alpha-AuTi by DFT (PBEsol) -> resistivity at 300 K of a square wire 8 nm wide 25.9 μΩ cm
GaRu2LaGe (I4mm, #107) by DFT (PBEsol) -> resistivity at 300 K of a square wire 8 nm wide 80.1 μΩ cm